formula	symmetry	theory	remark	m_e* [m0]
Bi3SbSTe5	P1	PBE+D3	doubtful: the gap is so narrow that the bands may be inverted	0.14